* film of rhombohedral RbLaO$_{2}$(10$\bar{1}$4) on tetragonal CuBSe$_{2}$(101): r2SCAN+rVV10 work of separation per unit area 0.737 J/m², shortest distance across the interface 1.87 angstrom, dipole potential step across the interface -2.04 eV
* film of columbite MgNb$_{2}$O$_{6}$(100) on hexagonal MoSe$_{2}$(0001): r2SCAN+rVV10 work of separation per unit area 0.459 J/m², shortest distance across the interface 2.69 angstrom, dipole potential step across the interface -0.102 eV
* Fm-3m TiN(100) on P-43m Cu3TaTe4(100): r2SCAN+rVV10 (remark: this method failed a lab check: work of separation) work of separation per unit area 0.958 J/m²
* film of cubic Si(110) on tetragonal InGaP$_{2}$(112) [zincblende (110)], fit 2: r2SCAN+rVV10 work of separation per unit area 2.48 J/m², shortest distance across the interface 2.28 angstrom, dipole potential step across the interface 0.259 eV
* film of cubic Ca(110) on α-Zn$_{2}$SiO$_{4}$(11$\bar{2}$0): r2SCAN+rVV10 (remark: this method failed a lab check: work of separation) work of separation per unit area 2.94 J/m²
* P21212 Pd7Se4(110) on P63/mmc Ti2GaC(0001): r2SCAN+rVV10 work of separation per unit area 4.39 J/m², shortest distance across the interface 2.56 angstrom, work function difference (Pd$_{7}$Se$_{4}$ minus Ti$_{2}$GaC) 0.497 eV
* film of bcc Cs(110) on fcc Cu(111), fit 3: r2SCAN+rVV10 work of separation per unit area 0.984 J/m², shortest distance across the interface 3.22 angstrom, work function difference (Cs minus Cu) -2.83 eV
* P63/mmc PdTe(10-10) on Pm-3m FeCo(110): r2SCAN+rVV10 work of separation per unit area 2.02 J/m², shortest distance across the interface 2.52 angstrom, work function difference (PdTe minus FeCo) -0.0353 eV